Computed values

| formula | space group | functional | formation energy [eV per atom] |
|---|---|---|---|
| ternary skutterudite Ge3Ir2S3 | - | r²SCAN+rVV10 | -0.59 |
| Heusler GaTaCo2 | - | DFT (r2SCAN) | -0.37 |
| Hf2CN2F6 | I222 | r²SCANh | -2.96 |
| NiF3 | Fd-3m | DFT (r2SCAN) | -1.92 |
| Ga2SbAs | Pmn21 | r²SCANh | -0.33 |
| KGa5SnP6 | P3m1 | hybrid DFT (HSE06) | -0.47 |
| MoV5Ge2 | Amm2 | DFT (r2SCAN) | -0.31 |
| Ba3MgTe2S3 | P63/m | HSEsol | -1.85 |